Calculated properties

[HSE06 on r2SCAN geometries] glassy InGaZnO4, O atom (bonded to 1 In and 2 Ga at 1.82 to 2.19 Å), undefected host, quenched structure no. 7 (remark: such values missed their lab check; a learned potential made the glass): quadrupole coupling C_Q of ¹⁷O = 5.20 MHz